DFT results

NbAsSe (No. 71) | r²SCAN | a: 3.634 Å | b: 5.106 Å | unit cell dimension c: 12.31 Å | crystallographic density D_x: 7.177 g/cc | average nearest-neighbor distance: 2.644 Å | mean Nb–neighbor distance (9 nearest neighbors): 2.753 Å
PbGe5Se6 (No. 189) | PET-OMat-S (machine-learned potential) | average volume per atom: 24 A^3/atom
InAl3P2As2 (No. 6) | PBEsol | theoretical largest energy gap near the Fermi level: 0.961 eV | theoretical energy gap between occupied and unoccupied states: 0.961 eV
Ba4Ta2O9 (No. 176), Pb incorporated on the Ta sublattice, site fraction 1/4 | r2SCAN+rVV10 | substitution energy E_sub: 10.3 eV
SrMgGaGe2 (I-4m2), (100) surface, 6.5 Å film | HSE12s | density of electronic states g(E) within roughly 0.2 eV on either side of the Fermi level: 0.357 states/eV per atom
Pb2Sn2SeTe3 (No. 160) | r2SCAN+SOC | formation enthalpy: -0.4 eV atom⁻¹
CsKI2O6 (No. 6) | PBEsol | transverse sound velocity v_t of the polycrystalline aggregate: 1.779 km/s | Debye temperature from elastic constants: 223.2 K
In2AlSb3 (No. 44), (010) surface plane, film thickness 6.8 Å | HSE06 | electron affinity (EA): 4.3 eV
Pt3Sn (No. 194), (0001) surface plane, film thickness 9.2 Å | r2SCAN+D3(BJ)+SOC | workfunction: 5.2 eV
UPd2Ge2 (I4/mmm), (100) surface, 4.1 Å film | r²SCAN (remark: not the ground state; doubtful: it includes the strain energy of another functional's geometry) | E_surf: 1.3 J m⁻²
Sc2Rh4Pt2B (No. 139), (101) surface plane, film thickness 18.4 Å | r²SCAN | density of electronic states g(E) within roughly 0.2 eV on either side of the Fermi level: 0.861 states/eV per atom
BaTl2S2 (No. 166), Cd incorporated on the Tl sublattice, site fraction 1/14 | HSE06 (remark: doubtful: it includes the strain energy of another functional's geometry) | substitution energy E_sub: 0.8 eV
TaMoN (P4/nmm), Lu substituting for Ta, 1 in 8 | PBEsol | density of electronic states g(E) within roughly 0.4 eV on either side of the Fermi level: 0.275 states/eV per atom
Y3BiC6N12 (No. 146) | PBEsol | average volume per atom: 16 A^3/atom
ScHf2Zr4 (R-3m), (0001) surface, 17.9 Å film | HSE06 | density of electronic states g(E) within roughly 0.2 eV on either side of the Fermi level: 0.803 states/eV per atom
NbIn (No. 139), neutral N interstitial, supercell size: 24 atoms, chemical potential limit: Nb-rich | HSE06 (remark: doubtful: it includes the strain energy of another functional's geometry) | defect formation enthalpy ΔH_f: -0.9 eV